{"compound": "B4 zinc monoxide", "system": "complex of O-site N and an O-site vacancy, charge 0, spin 1/2, about Cs symmetry, nucleus: Zn with 1 N at 1.87 Å and 2 O at 1.96 Å, 3.39 Å from the atom with the most spin", "method": "hybrid DFT (HSE06)", "remark": "this charge is never the stable one; the isotropic part lacks core polarization", "⁶⁷Zn HFC tensor eigenvalue of least magnitude [MHz]": -13.3, "intermediate-magnitude principal value of the ⁶⁷Zn hyperfine tensor [MHz]": -22.6, "largest-magnitude principal value of the ⁶⁷Zn hyperfine tensor [MHz]": -25.4}